First-principles data

crystal; space group; theory; bulk modulus K [GPa]
TmCuAl; P-62m; DFT-r2SCAN; 95
tetragonal SnZn2Ir4Ti; P4/mmm; DFT-r2SCAN; 233
LiSr2SiO4F; P21/m; DFT-r2SCAN; 89
rhombohedral InAg3La4; R-3m; DFT-r2SCAN; 53
orthorhombic GaNaK2O3; Cmme; DFT-r2SCAN; 63
tetragonal Ru5Zr4Ca; P4/mmm; DFT-r2SCAN; 150
tetragonal Co2GdB2; I4/mmm; DFT-r2SCAN; 152
RhPTe; P213; DFT-r2SCAN; 141